Simulation summary

Calculations on Mg_{Si} in diamond cubic silicon (charge -1, spin 1/2, about C3v symmetry, nucleus: Si with 4 Si at 2.32 to 2.36 Å, 2.32 Å from the atom with the most spin, mean of 3 alike) with HSE06 (remark: rough, as it's sensitive to the k-mesh; the isotropic part lacks core polarization) yield a ²⁹Si principal hyperfine coupling constant (smallest in magnitude) of 1.27 MHz, a median-magnitude eigenvalue of A(²⁹Si) of 7.41 MHz and a ²⁹Si principal hyperfine coupling constant of largest magnitude of 8.97 MHz.
Calculations on Taᵢ in 4H-silicon carbide (4H polytype, charge 0, spin 1/2, about C3v symmetry, nucleus: Si with 4 C at 1.78 to 2.01 Å and 1 Ta at 2.25 Å, 2.25 Å from the atom with the most spin, mean of 3 alike) with HSE06 (remark: the isotropic part lacks core polarization) yield a ²⁹Si principal hyperfine coupling constant (smallest in magnitude) of 7.00 MHz, a median-magnitude eigenvalue of A(²⁹Si) of 11.6 MHz and a ²⁹Si principal hyperfine coupling constant of largest magnitude of 13.0 MHz.